First-principles data

At the r2SCAN meta-GGA level, SrYAg2 (P4/mmm, No. 123) shows a shear modulus of 18.8 GPa, a Young's modulus of 49.5 GPa, a Poisson ratio of 0.32, a density of 6.12 g/cm³, a hydrostatic bulk modulus of 45.3 GPa and a universal anisotropy index of 0.25.

According to r2SCAN meta-GGA, WMnRuAl (F-43m, No. 216) has a shear modulus of 146 GPa, a Young's modulus of 372 GPa, a Poisson ratio of 0.27, a density of 11.4 g/cm³, a hydrostatic bulk modulus of 272 GPa and a universal anisotropy index of 0.00.